At the r²SCAN+rVV10 level, the etch step (*O)2SiF2 + COF2(g) → (*O)SiF3 + *OCOF (COF2 breaking the Si-O back bond) on a-SiO2 (4.1 F/nm²) (Si site with initial bond lengths Si-F 1.56, 1.58 Å and Si-O 1.60, 1.61 Å, breaking the 1.61 Å bond, 1.45 nm² cell) (remark: one patch of a glass that a learned potential made; one site of one small amorphous model; the surface is metastable, as it has a lower form) shows a length of the new silicon–fluorine bond in the reaction product of 1.57 Å and a length of the new oxygen–carbon bond in the reaction product of 1.34 Å.